Simulation summary

formula  symmetry  system  functional  remark  result
Al(C2H5)3* → Al(C2H5)2* + C2H5* step on a mixed Al/Co-terminated CoAl(110) slab carrying 2.2 co-adsorbed CH2CHCH2 per nm²  -  A = 0.91 nm²  RPBE//rev-vdW-DF2  no saddle, as the path falls straight to the products  energy of the highest point on the proposed path relative to the gas-phase reactant 1.15 eV
unsaturated bond on a Ge atom bonded to three other Ge atoms, close to the interface of Al2O3 on Ge(001)  -  0.6 Å into the Ge from interface 2, the lower (001) face of Ge against Al2O3, total charge -1, reaction: Ge-H + H in a bond of the channel → bare Ge + H2  r²SCAN + transition-state theory with a kT/h prefactor  one path at one site in one model; the bonds that change differ from those named; not checked against measurements  log10 of the ZPE-corrected forward rate constant in s⁻¹ at 125 °C 7.5; log10 of the ZPE-corrected forward rate constant in s⁻¹ at 400 °C 9.9
reaction Ru(cymene)(tmm)* → Ru(cyclo[C(C(CH3)2)CHCHC(CH3)CHCH])(tmm)* + H* on Ru(0001)  -  cymene: p-cymene, tmm: trimethylenemethane  harmonic transition-state theory on rev-vdW-DF2  this method missed its lab check on barriers; an adsorbate's ring lies on the surface, and has nearly left its metal  log10 of the site-normalized backward rate constant in s⁻¹ at unit coverages, 300 °C -16.1
SiH3Cl* → SiH3* + Cl* elementary reaction on Si-terminated CoSi2 ((111) facet) with 4.0 cyclopentadienyl groups per nm² preadsorbed  -  A = 1.49 nm²  rev-vdW-DF2  this method missed its lab check on clean surfaces' barriers; the layer has a lower arrangement that the search missed; a structure isn't fully relaxed; a lower path, on which other bonds change too, may exist; the barrier may be too low, as DFT didn't follow the whole path  forward barrier E_a,fwd, referenced to the adsorbed reactant 1.68 eV; E_TS relative to the gas-phase reactant 1.30 eV
monoclinic hafnium dioxide  -  complex formed by an indium dopant on a hafnium site and a fluorine dopant on an oxygen site, charge +1, spin 1/2, on the O site with 3 Hf at a mean 2.08 Å, about C1 symmetry, nucleus: F with 2 Hf at 2.13 to 2.15 Å and 1 In at 2.38 Å, part of the defect, 2.8 Å from the atom with the most spin  PBEsol on HSE06 geometries  in a test radical the isotropic part was over 25% off the all-electron value  ¹⁹F isotropic hyperfine interaction A_iso -3.40 MHz; anisotropic hf coupling A_aniso of ¹⁹F (A∥ = A_iso + 2A_aniso) 5.37 MHz
AlN (aluminum nitride)  -  complex formed by a zirconium dopant on an aluminum site and a zinc dopant on an aluminum site, charge -1, spin 1/2, about Cs symmetry, nucleus: Al with 4 N at 1.82 to 1.90 Å, 3.14 Å from the atom with the most spin, mean of 2 alike  DD-PBE0 on HSE06 geometries  the isotropic part lacks core polarization  ²⁷Al isotropic hyperfine coupling constant 4.01 MHz; b(²⁷Al) = (A_∥ − A_iso)/2 0.94 MHz
an extra Co atom in amorphous Zn2SiO4  -  charge +2, Fermi level at mid-gap, mean over cells' lowest sites  DD-PBE0 on r²SCAN geometries  not checked against measurements; a learned potential made the glass  solution energy relative to an isolated Co atom -5.64 eV
B on Si's site with added H near the interface of pseudomorphic Si0.75Ge0.25 on Si(001)  -  7.5 angstroms inside the silicon from interface 1  HISS  one site in one model; not checked against measurements  passivation energy referenced to molecular H2 (negative = exothermic, E_F at mid-gap of Si0.75Ge0.25) 0.57 eV
cubic Ir (iridium)  Fm-3m, cubic  kink in the A-type step on the (111) surface, kinked (659) surface without reconstruction, kink separation 9.5 Å, terraces of width 8.9 Å, 6-coordinate iridium atom counting bonds up to 3.25 Å  GGA-PBEsol  -  outward displacement from the bulk position normal to the vicinal surface -0.17 Å; average change from bulk in the lengths of bonds to neighboring atoms -3.4 %; centroid of the occupied d-projected DOS with respect to E_F -2.76 eV
In at the Mo(110)/TiN(111) coincidence interface with Ti-terminated TiN  -  areal solute density 1/0.98 nm⁻², commensurate 14:13 surface cells, θ = 0.8°, ε(TiN) = 0.2%, -2.7%  RPBE  the same calculation in r2SCAN missed its lab check; an idealized interface, with no sites tried inside the TiN  Rice-Wang change in work of separation per solute atom, solute on the Mo fracture surface (negative if embrittling) -1.58 eV
rs-MgO (16-f.u. supercell, 1 Mg replaced with Zn)  -  stress-free, space group Im-3m  GGA-PBEsol  not checked against measurements  softest optical mode frequency at Γ (32 atoms per cell, LO-TO splitting not included) 171 cm-1; frequency of the highest zone-center optical mode (32 atoms per cell, no LO/TO splitting) 578 cm-1
N(CH3)2* + SiI* formation from SiIN(CH3)2* on the (210) plane of HfSi with a terminating Si layer (unit cell edges b < c < a)  -  -  rev-vdW-DF2  this method missed its lab check  forward barrier E_a,fwd, referenced to the adsorbed reactant 0.85 eV
diffusion of the pair of substitutional As and a vacancy on Si sites along the Σ19 (331)[1-10] symmetric tilt grain boundary in diamond-cubic Si  -  q = 0 e  HSE  not checked against measurements  energy change on moving the defect from bulk silicon to its segregation site (negative if trapped) -1.08 eV
a single Sn adatom at a close-packed step of Ag(100)  -  -  transition-state theory on PBEsol with r²SCAN+rVV10's prefactor  the same calculation in r2SCAN+rVV10 missed its lab check on barriers  hopping rate per path along the step edge, at its foot, at 25 °C 5e+06 s⁻¹; hopping rate per path along the step edge, at its foot, at 100 °C 6.8e+07 s⁻¹; hopping rate per path along the step edge, at its foot, at 250 °C 1.3e+09 s⁻¹; hopping rate per path along the step edge, at its foot, at 400 °C 7e+09 s⁻¹
a Ge dangling bond (backed by two Si and one Ge) with added OH near the interface of SiO2 on relaxed Si0.5Ge0.5(001)  -  0.5 Å into the Si0.5Ge0.5 from interface 2  HSE  one site in one model; the passivant doesn't stay bonded at the defect; the defect moves or rebonds away from this site; its rebonding leaves an atom further out short of a bond; its depth differs with its charge  net spin polarization N↑ − N↓ in charge state -1 1 μ_B; largest atomic Hirshfeld spin population, on Ge, charge state -1 0.49 μ_B
amorphous indium gallium zinc oxide with an atomic ratio of In:Ga:Zn = 1:2:1  -  O atom (bonded to 1 In, 2 Ga and 1 Zn; 2.90 Å from the defect) at interstitial H (charge -1; as H on metal; nearest metals Ga at 1.5 Å, Ga at 2.6 Å, Ga at 2.8 Å, Ga at 3.4 Å and Zn at 3.4 Å)  r²SCAN  not checked against measurements; a learned potential made the glass; usually not the lowest form at this charge; includes a lasting rearrangement of the glass; without the cell's charged background, about 0.2 eV higher per unit of positive charge; with the core hole its sign may differ  initial-state chemical shift of the O 1s binding energy from its mean in the defect-free film 0.37 eV; O 1s binding energy shift in the initial-state approximation, relative to the same atom without the defect 0.01 eV
SnO2 (P42/mnm) with As on 2.08% of the Sn sites (5.7×10²⁰ cm⁻³)  -  periodic array of neutral dopants, at the undoped r2SCAN lattice, no spin-orbit coupling  LAK on r²SCAN geometries  the same calculation in HSE06 missed its lab check  Fermi level with the valence band maximum set to zero 2.805 eV; upward shift of the absorption onset energy 0.749 eV; electron effective mass from the plasma frequency 0.370 m_0; bare plasma energy 1.46 eV
wet-etch step in which aqueous HF2⁻ breaks the Si-O bond of SiH(OSiH3)2-OSiH3 (a cluster representing HSQ)  -  with 3 extra explicit water molecules and 1 M etchant, via an associative route  LC-ωPBE-D3(BJ)/SMD//B3LYP-D4  this method missed its lab check  effective activation Gibbs energy at 25 °C (maximum rise above the lowest preceding minimum, reactants included) 55.4 kJ/mol; log10(k_Eyring/s⁻¹) per bond at 25 °C with 1 mol/L etchant 3.1
C2H6 adsorbed on fluorinated anatase TiO2(101), with 5.2 terminal F and 5.2 bridging F per nm²  -  coverage 0.86 per nm², intact  rev-vdW-DF2//r²SCAN+rVV10  not checked against measurements  ΔE_ads (negative means binding) -0.16 eV
gas-phase dissociative electron attachment e⁻ + Mg(NH2)(OtBu) → Mg(OtBu) + NH2⁻  -  -  CCSD(T)//ωB97X-D3(BJ)  not checked against measurements  E_th (thermochemical, 0 K) 2.86 eV
wet-chemical oxidation of SiGe by aqueous H2O2 as modeled at the Ge-Ge bond of the GeH(GeH3)(SiH3)-GeH3 cluster  -  etchant conc. 1 M, single-step oxidation, 3 added explicit H₂O  ωB97M-V/SMD//B3LYP-D4  this method missed its lab check  free-energy barrier relative to infinitely separated reactants, 2 Ge-O bonds form, Ge-Ge breaks, O-O breaks, 25 °C 172.8 kJ/mol
O DB with two Al back bonds near the amorphous Al2O3/monolayer MoS2 interface  -  1.7 Å into the amorphous Al2O3 from interface 1, total charge 0, reaction: O-H + H′2 → O-H′ + HH′  r²SCAN+rVV10  one path at one site in one model; an end point may not be fully relaxed; more than one step, with one saddle converged; the path dips below its start; not checked against measurements  E_a (forward) 0.98 eV
earliest transition state on the aqueous acid-hydrolysis path with H3O⁺ for the Si-N bond of the silicon nitride cluster SiF3-NHSi(NH2)3  -  3 further explicit waters, etchant at 1 mol/L, associative path; at this point: Si-O forms  ωB97M-V/SMD//B3LYP-D4  -  Si-N Wiberg bond order (bond to the leaving group) 0.82; IAO charge on the central Si atom 2.08 e; q_IAO(leaving N) -1.22 e; Wiberg bond order of the Si–O bond being formed 0.05
near-interface Si dangling bond backed by three O, SiO2 on Si(001)  -  3.1 Å into the amorphous SiO2 from interface 1, total charge 0, reaction: Si-Cl + H2O → Si-OH + HCl  HISS  one path at one site in one model; the reactants have a lower arrangement; not checked against measurements  initial-state energy E_IS referenced to the isolated neutral passivated dangling bond and H2O(g) 0.36 eV